Computed values

r2SCAN+rVV10 gives one Cs atom on free-standing monolayer 1H-MoSe2 with a vacancy of one Mo and three of its Se neighbours (cut from the upper face) (at the transition state for passing through) a height above the sheet's mid-plane of -0.35 Å, a Bader charge of Cs of 0.66 e, a Hirshfeld moment of Cs of 0.05 μB, a net spin moment of 1 μB, a shortest Cs-Se distance of 3.06 Å and a shortest Cs-Mo distance of 3.23 Å.
r2SCAN+rVV10 predicts that one C atom interacting with a free-standing 1H-WSe2 monolayer containing one V_Se on its top face (site reached on approach from above) has a height above the sheet's mid-plane of 0.79 Å, a Bader charge of C of -1.04 e, a magnetic moment in the PAW sphere of C of 0.00 μB, a shortest distance from the guest C to the sheet's W of 2.02 Å, a largest displacement of an atom of the sheet of 0.08 Å and a net spin moment of 0.00 μB.
r2SCAN+rVV10 gives one Y atom on free-standing monolayer 1H-WS2 with O in place of one S of the upper face (where it lands from below) (remark: this method missed its lab check) a height above the sheet's mid-plane of -3.50 Å.
r2SCAN+rVV10 gives one Ca atom on free-standing monolayer 1T-PtSe2 with one Pt vacancy (where it lands from below) (remark: this method missed its lab check; the atom pulls one of the sheet's from its place) a height above the sheet's mid-plane of -0.95 Å.